DFT results

Task: estimate the r²SCAN result for Cu on Al's site in Cu2Al3 (P-3m1) (site of multiplicity 2 and symmetry 3m.).
Answer: relaxation volume (135-site supercell) -4.1 Å³ and Bader charge of the antisite Cu atom -0.32 e

Task: estimate the r²SCAN result for the point defect B_i in Al3Ti (#139) (alternative low-energy interstitial position, B with 4 Al and 2 Ti neighbours, 1.91 Å from the nearest Ti site of the perfect lattice) (remark: rough, from a coarse k-mesh).
Answer: relaxation volume 9.2 Å³

Task: estimate the RPBE result for the point defect Si_Ti in α-Ti (remark: the same calculation in PBEsol missed its lab check).
Answer: relaxation volume -7.4 Å³, slope of the formation energy with tensile biaxial strain in the (001) plane 60 meV/% and slope of the formation energy with tensile strain under uniaxial stress along [100] 18 meV/%

Task: estimate the GGA-PBEsol result for the point defect Ru_i in c-BN (in the lowest-lying minimum on its diffusion path) (remark: not checked against measurements).
Answer: relaxation volume (charge +2, Fermi level at the valence band top) 22.2 Å³ and relaxation volume (charge +2, Fermi level at the conduction band bottom) 23.1 Å³